When GePbSi2C3Sn in Cm is calculated with PBEsol+D3(BJ) (remark: doubtful: it includes the strain energy of another functional's geometry), the mixing enthalpy with respect to Cm GeSi3C3Sn and Cm GePb3C3Sn is 47.81 meV/atom.